r2SCAN+rVV10 gives Cs2NiCrS4 (Fddd) an energy of formation of -1.0 eV/atom.

r²SCAN predicts that NbAuIn2 (P4/mmm) has a quadrupole coupling size (In) of 291 MHz and a highest NQR line (In) of 48.4 MHz.

HSE gives CsIrCl6 (R-3m) a computed least direct gap of 0.93 eV.

r2SCAN+rVV10 gives CaMgAsBr (R-3m) a mean electron mass of 0.45 m_e.